Simulation summary

hybrid DFT (HSE06) gives Fe_i in β-Ga2O3 (at the energy minimum of the migration path) (remark: a rival form or path lies close; the supercell may bias an open shell's anisotropy; not checked against measurements) a lowest eigenvalue of the elastic dipole tensor in charge state +3, with the Fermi level at the VBM (positive for lattice expansion) of 14.3 eV, a median eigenvalue of Pij for q = +3 and EF = Ev (positive = lattice expansion) of 20.3 eV and a largest eigenvalue of the defect force-dipole tensor at charge +3, with the Fermi level at the valence band edge (positive when the defect expands the lattice) of 22.2 eV.
RPBE gives a vanadium dopant on a Cu site in C16 CuAl2 (remark: not checked against measurements) a P_min, lowest principal value of the elastic dipole tensor Pij (P > 0 for expansion) of 1.8 eV, an intermediate eigenvalue of the elastic dipole tensor (positive for lattice expansion) of 3.9 eV and a largest eigenvalue of the defect force-dipole tensor (positive when the defect expands the lattice) of 3.9 eV.
hybrid DFT (HSE06) predicts that H_i in BN (space group F-43m, No. 216) (lowest-energy configuration for each charge state) (remark: not checked against measurements) has a minimum principal component of the elastic dipole tensor for q = 0 (positive = expansive) of 4.3 eV, a P2 (q = 0), elastic dipole tensor eigenvalue with P1 ≤ P2 ≤ P3 (positive for expansion) of 4.3 eV and a largest principal value of the elastic dipole tensor in charge state 0 (positive for lattice expansion) of 29.8 eV.
DFT (r2SCAN) predicts that Te_O in baddeleyite-type HfO2 (lowest-energy configuration for each charge state) (remark: the supercell may bias an open shell's anisotropy; not checked against measurements) has a lowest eigenvalue of the elastic dipole tensor in charge state -1, with the Fermi level at the VBM (positive for lattice expansion) of 10.6 eV, a median eigenvalue of Pij for q = -1 and EF = Ev (positive = lattice expansion) of 21.2 eV and a largest eigenvalue of the defect force-dipole tensor at charge -1, with the Fermi level at the valence band edge (positive when the defect expands the lattice) of 40.2 eV.
DFT (r2SCAN) predicts that N_O in sapphire (Al2O3) (lowest-energy configuration for each charge state) (remark: the spin is unsure; not checked against measurements) has a lowest eigenvalue of the elastic dipole tensor in charge state +1, with the Fermi level at the VBM (positive for lattice expansion) of -0.3 eV, a median eigenvalue of Pij for q = +1 and EF = Ev (positive = lattice expansion) of 6.6 eV and a largest eigenvalue of the defect force-dipole tensor at charge +1, with the Fermi level at the valence band edge (positive when the defect expands the lattice) of 12.0 eV.
hybrid DFT (HSE06) gives a nearest-neighbor Ge_C–V_C pair in cubic diamond (C) (lowest-energy configuration for each charge state) a lowest eigenvalue of the elastic dipole tensor in charge state -2, with the Fermi level at the VBM (positive for lattice expansion) of -16.4 eV, a median eigenvalue of Pij for q = -2 and EF = Ev (positive = lattice expansion) of 33.4 eV and a largest eigenvalue of the defect force-dipole tensor at charge -2, with the Fermi level at the valence band edge (positive when the defect expands the lattice) of 33.4 eV.
DD-r²SCAN gives As_O in α-quartz SiO2 (space group P3_221, No. 154) (lowest-energy configuration for each charge state) (remark: the spin is unsure; not checked against measurements) a lowest eigenvalue of the elastic dipole tensor in charge state +1, with the Fermi level at the VBM (positive for lattice expansion) of -3.2 eV, a median eigenvalue of Pij for q = +1 and EF = Ev (positive = lattice expansion) of 5.5 eV and a largest eigenvalue of the defect force-dipole tensor at charge +1, with the Fermi level at the valence band edge (positive when the defect expands the lattice) of 11.9 eV.
hybrid DFT (HSE06) gives Mn on Hf's site in HfSiO4 (space group I41/amd) (in its lowest form at each charge) (remark: the supercell may bias an open shell's anisotropy; not checked against measurements) a lowest eigenvalue of the elastic dipole tensor in charge state -2, with the Fermi level at the VBM (positive for lattice expansion) of 7.6 eV, a median eigenvalue of Pij for q = -2 and EF = Ev (positive = lattice expansion) of 7.6 eV and a largest eigenvalue of the defect force-dipole tensor at charge -2, with the Fermi level at the valence band edge (positive when the defect expands the lattice) of 12.6 eV.
DFT-PBEsol predicts that In_Ti in C54-TiSi2 (remark: not checked against measurements) has a P_min, lowest principal value of the elastic dipole tensor Pij (P > 0 for expansion) of 5.6 eV, an intermediate eigenvalue of the elastic dipole tensor (positive for lattice expansion) of 9.2 eV and a largest eigenvalue of the defect force-dipole tensor (positive when the defect expands the lattice) of 13.5 eV.
hybrid DFT (HSE06) predicts that a nearest-neighbor B_Si–C_N pair in beta-Si3N4 (lowest-energy configuration for each charge state) (remark: the supercell may bias an open shell's anisotropy; not checked against measurements) has a lowest eigenvalue of the elastic dipole tensor in charge state -1, with the Fermi level at the VBM (positive for lattice expansion) of -9.7 eV, a median eigenvalue of Pij for q = -1 and EF = Ev (positive = lattice expansion) of -3.3 eV and a largest eigenvalue of the defect force-dipole tensor at charge -1, with the Fermi level at the valence band edge (positive when the defect expands the lattice) of -2.1 eV.
hybrid DFT (HSE06) gives Ti_Al in AlN (lowest-energy configuration for each charge state) (remark: not checked against measurements) a lowest eigenvalue of the elastic dipole tensor in charge state -1, with the Fermi level at the VBM (positive for lattice expansion) of -0.5 eV, a median eigenvalue of Pij for q = -1 and EF = Ev (positive = lattice expansion) of 15.9 eV and a largest eigenvalue of the defect force-dipole tensor at charge -1, with the Fermi level at the valence band edge (positive when the defect expands the lattice) of 15.9 eV.
hybrid DFT (HSE06) predicts that a nearest-neighbor B_C–F_C pair in 4H-SiC (lowest-energy configuration for each charge state) (remark: not checked against measurements) has a lowest eigenvalue of the elastic dipole tensor in charge state +2, with the Fermi level at the VBM (positive for lattice expansion) of 4.0 eV, a median eigenvalue of Pij for q = +2 and EF = Ev (positive = lattice expansion) of 17.1 eV and a largest eigenvalue of the defect force-dipole tensor at charge +2, with the Fermi level at the valence band edge (positive when the defect expands the lattice) of 18.9 eV.